Calculated properties

With PW91, we obtain for ordered Si0.5Ge0.5 in R-3m, rhombohedral (+1.5% biaxial (0001) strain at constant perpendicular cell length) (remark: doubtful: the gap is so narrow that the bands may be inverted) a hole effective mass (harmonic mean over directions) of 0.060 m0.
Calculations on SnSi5 in P3m1, trigonal with GFN1-xTB (tight binding) yield an isotropic shear modulus μ (Hill approximation) of 35.68 GPa, a VRH-averaged elastic modulus E of 92.55 GPa, an elastic stiffness coefficient c11 of 125.6 GPa, an elastic stiffness coefficient c12 of 51.10 GPa, an elastic stiffness coefficient c13 of 44.74 GPa and an elastic stiffness coefficient c33 of 152.2 GPa.
Calculations on Zr2HfCN2 in C2, monoclinic (+1.2% axial strain in the [010] direction) with DFT-PBE yield a unit-cell parameter a of 5.635 Å, a lattice parameter b of 9.916 Å, a unit-cell parameter c of 5.636 Å, a ρ of 8.967 g/cm3, a mean nearest-neighbor separation of 2.287 Å and a minimum first-shell coordination distance d_min of N of 2.273 Å.
With SevenNet-0 (machine-learned potential), we obtain for WSi3C4 in P3m1, trigonal ((0001) plane strained biaxially by +2.25%) a mean atomic volume of 11.3 Å3/atom.